DFT results

Crystal, Space group, System, Functional, Remark, Result
Si(111):Cl with one Cl per top Si, -, "etch step (*Si)2SiCl2 + Cl(g) → (*Si)SiCl3 + *Si• (Cl• breaking the Si-Si back bond; once the site has reacted with 1 Cl2), simulation cell with a 1.15 nm² cross-section parallel to the surface", r²SCAN+rVV10, an adsorbed atom starts beneath the surface; includes the strain of a crowded layer, zero-point vibrational energy correction to the barrier from the adsorbed state -0.01 eV
a-InGaO (In:Ga = 2:1), -, nearest metal to an H on metal at an O vacancy holding two H (charge 0), LAK on r²SCAN geometries, "such values missed their lab check, which had only other elements; a learned potential made the glass; some sites aren't minima in HSE06; some sites include a lasting rearrangement of the glass", "¹¹⁵In NMR quadrupolar coupling magnitude abs(C_Q), averaged over 7 In sites 189 MHz; minimum magnitude of the ¹¹⁵In quadrupolar coupling constant C_Q over 7 In sites 111 MHz; ¹¹⁵In quadrupole coupling e²qQ/h (C_Q), largest magnitude among 7 sites occupied by In 416 MHz; standard deviation (1σ) of the magnitude of the ¹¹⁵In quadrupolar coupling constant C_Q over 7 In sites 105 MHz; mean magnitude of the nuclear quadrupole coupling constant C_Q of ¹¹⁵In over the 3 sites bonded to 4 O and 1 H 242 MHz; mean magnitude of the nuclear quadrupole coupling constant C_Q of ¹¹⁵In over the 4 sites bonded to 5 O and 1 H 150 MHz"
(110) CoF₂ surface, -, "reaction Co* + F* + Sn(acac)2(g) → Co(acac)* + SnF(acac)(g) at a top Co atom (originally bonded to 5 F), simulation cell with a 1.25 nm² cross-section parallel to the surface", r²SCAN+rVV10, not checked against measurements, ΔE of ligand uptake -0.89 eV
"breaking of the Sc-O bond in a cluster model of Sc₂O₃, Sc(OH)F(H₂O)-OSc(OH)₂(H₂O), on reaction with HF₂⁻ in the aqueous phase", -, "extra explicit waters: 3, etchant: 1 M, path: new group binds to the metal first", ωB97M-V/C-PCM//B3LYP-D4, "this method missed its lab check; includes the metal's uptake of water; the metal may hold too few waters; forms with a further bridge, which can be much lower, were left out", free energy of the Sc–O bond-breaking transition state TS4 relative to the isolated reactants at 25 °C -127.7 kJ mol⁻¹; Gibbs free energy of the product complex relative to the separated reactants at 25 °C -167.5 kJ mol⁻¹
amorphous Ga-Zn oxide (Ga:Zn = 1:1), -, "Zn atom (with a share of the trapped electrons; neighbours O at 1.98, 1.98 and 2.28 Å; nearest metal Ga at 2.38 Å; 2.39 Å from the defect) at interstitial H (charge -1; as a hydroxyl; nearest metals Ga at 2.3 Å, Zn at 2.4 Å, Zn at 2.6 Å, Zn at 2.7 Å and Zn at 2.9 Å)", LAK ΔSCF on r²SCAN geometries, "not checked against measurements; a learned potential made the glass; metals trap two of the electrons; without the cell's charged background, about 0.2 eV higher per unit of positive charge", zinc 2p core-level binding energy minus its mean value in the film without defects -0.18 eV
ordered Sc₀.₁₂₅Al₀.₈₇₅N, Cm, "Nb atom occupying an Al lattice site, ordered alloy, Wyckoff position 2a, coordinated by 4 N at an average distance of 1.91 Å", r²SCAN with HSE06 band edges, less sure for a partly filled d or f shell; a charge may not be stable; the host's gap may be too narrow, (1−/2−) charge transition level above the VBM 5.34 eV; (1−/2−) charge transition level below the CBM 0.00 eV
amorphous In-Ga-Zn oxide (In:Ga:Zn = 2:1:3), -, "O atom (bonded to 1 Ga and 3 Zn at 1.84 to 2.15 Å), defect-free, quenched sample 6", DFT (r2SCAN), such values missed their lab check; a learned potential made the glass, ¹⁷O quadrupolar coupling constant C_Q -3.12 MHz; asymmetry parameter of the nuclear quadrupole interaction 0.38
a-InGaO (In:Ga = 1:1), -, "Ga atom (bonded to 4 O at 1.83 to 1.92 Å) (the lower in coupling of 2 such), pristine, quenched model 7", DFT (r2SCAN), such values missed their lab check; a learned potential made the glass, ⁷¹Ga quadrupole coupling C_Q (eQV_zz/h) 16.0 MHz; asymmetry parameter of the nuclear quadrupole interaction 0.67
reaction of HF with Ge(SiH₃)(OH)F–SiH₃ (model compound for SiGe) that cleaves the Ge–Si linkage in aqueous solution, -, "3 additional explicit water molecules, 1 M etchant, associative mechanism", ωB97M-V/SMD//B3LYP-D4, this method missed its lab check; ωB97M-V's barriers for Ge and SiGe are far above those from measured etch rates, "largest free energy barrier at 25 °C measured from the reactants or any preceding minimum 158.1 kJ mol⁻¹; log10 of the pseudo-first-order Eyring rate constant per bond in s⁻¹ at 25 °C and 1 mol/L etchant -14.9; log10 k_Eyring (second order, per bond, k in L mol⁻¹ s⁻¹, dilute limit, 25 °C) -14.9"
transfer of one H atom from adsorbed Cp to the Al-terminated Ni₂Al₃(101̄1) surface to leave adsorbed cyclo[CCHCHCHCH], -, -, harmonic transition-state theory on r²SCAN+rVV10//rev-vdW-DF2, the same calculation in rev-vdW-DF2 missed its lab check on barriers; a much lower path may exist, log10 k_fwd (s⁻¹) at 200 °C -1.6; log10 k_fwd (s⁻¹) at 300 °C 1.0; log10 k_fwd (s⁻¹) at 400 °C 2.9; base-10 logarithm of the per-site reverse rate constant in s⁻¹ at 300 °C and unit coverages -0.6
adsorbed SiH₃ on the silicon-terminated (110) surface of Mo₃Si already bearing 3.0 CO per square nanometer, -, 1.35 nm² of surface per periodic cell, rev-vdW-DF2, -, nearest-neighbour distance from adsorbate Si to surface Si 2.49 Å; closest Si(ads)–Mo(surf) contact 2.50 Å; closest H(ads)–Mo(surf) contact 1.80 Å; longest silicon-hydrogen bond length in the adsorbate 1.77 Å
amorphous In-Zn oxide (In:Zn = 1:2), -, "Zn atom (neighbours O at 1.88, 1.98 and 2.01 Å; H at 1.68 Å; nearest metal Zn at 2.88 Å; 1.68 Å from the defect) at an O vacancy with two H 4.1 and 4.2 Å away (charge 0; as two H on metals; the missing O was bonded to 4 In; the metals nearest to the vacant site are In at 2.3 Å, In at 2.6 Å, In at 2.6 Å, In at 2.8 Å and Zn at 3.0 Å)", LAK ΔSCF on r²SCAN geometries, not checked against measurements; a learned potential made the glass, zinc 2p core-level binding energy minus its mean value in the film without defects -0.04 eV